First-principles data

We ran r2SCAN on W₃Al (Pm3̄n) (remark: without LO-TO splitting) and found that its highest phonon wavenumber at q = 0 (without LO–TO splitting) is 354 cm⁻¹. We ran MEAM (force field) on B2 NiMn (Pm-3m) (+1.5% uniaxial strain along [001]) (remark: without LO-TO splitting) and found that its highest phonon wavenumber at q = 0 (without LO–TO splitting) is 320 cm⁻¹. When SrGa2O4 (Fd-3m) is calculated with r2SCAN (remark: without LO-TO splitting), the highest phonon wavenumber at q = 0 (without LO–TO splitting) is 713 cm⁻¹. We ran Stillinger-Weber (force field) on Hg6ZnS2Se5 (R3m) (+3.38% shear strain between [0001] and [1-100]) (remark: without LO-TO splitting) and found that its highest phonon wavenumber at q = 0 (without LO–TO splitting) is 340 cm⁻¹. When L12 Fe₃Pt is calculated with MACE-MPA-0 (machine-learned potential) (remark: without LO-TO splitting), the highest phonon wavenumber at q = 0 (without LO–TO splitting) is 211 cm⁻¹. We ran PET-OMAD-S (machine-learned potential) on Mg₂Hf₂Zr (I4/mmm) (remark: without LO-TO splitting) and found that its highest phonon wavenumber at q = 0 (without LO–TO splitting) is 242 cm⁻¹. When Li3TaSe2Te2 (Cmm2) is calculated with HISS (remark: without LO-TO splitting), the highest phonon wavenumber at q = 0 (without LO–TO splitting) is 382 cm⁻¹. We ran PET-OMat-S (machine-learned potential) on Sn3Te2Se (P-3m1) (remark: without LO-TO splitting) and found that its highest phonon wavenumber at q = 0 (without LO–TO splitting) is 138 cm⁻¹. We ran r2SCAN on Ti₄Cr (I4/m) (+3% (001) biaxial strain) (remark: without LO-TO splitting) and found that its highest phonon wavenumber at q = 0 (without LO–TO splitting) is 249 cm⁻¹. We ran MACE-MPA-0 (machine-learned potential) on InAl₂Sb₃ (I4̄m2) (remark: without LO-TO splitting) and found that its highest phonon wavenumber at q = 0 (without LO–TO splitting) is 289 cm⁻¹. We ran PET-OMat-S (machine-learned potential) on FeCo2Ga3 (P4/mmm) (remark: without LO-TO splitting) and found that its highest phonon wavenumber at q = 0 (without LO–TO splitting) is 263 cm⁻¹. We ran PBEsol on VWAgPt (Pmmm) (remark: without LO-TO splitting) and found that its highest phonon wavenumber at q = 0 (without LO–TO splitting) is 230 cm⁻¹.